DFT results

With PBEsol, we obtain for WC (tungsten monocarbide) [#187] (WC-type, uniform triaxial tension) a hydrostatic tensile stress (at 0.8% mean linear strain) of 9.27 GPa, a hydrostatic tensile stress (at 2% mean linear strain) of 21.3 GPa, a hydrostatic tensile stress (at 4% mean linear strain) of 37.2 GPa, a hydrostatic tensile stress (at 6% mean linear strain) of 48.8 GPa, a hydrostatic tensile stress (at 8% mean linear strain) of 56.9 GPa and a hydrostatic tensile stress (at 10% mean linear strain) of 62.3 GPa.

With RPBE, we obtain for TiSi2 (titanium disilicide) [#70] (C54, cell axes b < a < c, all-round equal tensile stress) a hydrostatic tensile stress (at 0.8% mean linear strain) of 3.04 GPa, a hydrostatic tensile stress (at 2% mean linear strain) of 6.97 GPa, a hydrostatic tensile stress (at 4% mean linear strain) of 12.1 GPa, a hydrostatic tensile stress (at 6% mean linear strain) of 15.8 GPa and a hydrostatic tensile stress (at 8% mean linear strain) of 18.3 GPa.